DFT results

compound  symmetry  system  theory  result
Ta5Nb3C8  R-3m  -  r2SCAN+SOC  near-Fermi-level density of states (DOS, window half-width ≈ 0.4 eV) 0.327 states/eV per atom
CuGa5O8  F-43m  N_{O} defect (next to 4 Ga), sublattice concentration 1/16  r2SCAN+D4  near-Fermi-level density of states (DOS, window half-width ≈ 0.4 eV) 0.157 states/eV per atom; spin polarization near E_F -89.93 %; net magnetic moment of the simulation cell (spin only) 1 μB; maximum local spin moment 0.420 μB
SnGe4C  I-4m2  -  WC  near-Fermi-level density of states (DOS, window half-width ≈ 0.4 eV) 0.212 states/eV per atom
Zr2Nb3TaGe4  Pm  -  PBEsol  near-Fermi-level density of states (DOS, window half-width ≈ 0.4 eV) 0.397 states/eV per atom; enthalpy of mixing ΔH_mix from the P4/m end members Zr5TaGe4 and Nb5TaGe4 -7.952 meV/atom
MgY2N  P63/mmc  -  HSEsol  near-Fermi-level density of states (DOS, window half-width ≈ 0.4 eV) 0.729 states/eV per atom
Sc2CS  P6_3/mmc  Sb_{S} defect, sublattice concentration 1/8  HSE12s+SOC  near-Fermi-level density of states (DOS, window half-width ≈ 0.4 eV) 0.076 states/eV per atom
ZrNbMoN3  P-3m1  -  SG4  near-Fermi-level density of states (DOS, window half-width ≈ 0.4 eV) 0.408 states/eV per atom
WC-type MoN  P-6m2  -  LDA  near-Fermi-level density of states (DOS, window half-width ≈ 0.4 eV) 0.550 states/eV per atom